A Se dopant on an O site (SeO) in bixbyite In2O3 (#206) (charge +1, spin 1/2, about C1 symmetry, nucleus: In with 6 O at 2.11 to 2.27 Å, 4.48 Å from the atom with the most spin) was studied in DD-PBE0 on HSE06 geometries (remark: this charge is never the stable one), where its CQ(¹¹⁵In) equals 137 MHz and its Voronoi spin population of the atom equals 0.005 electrons.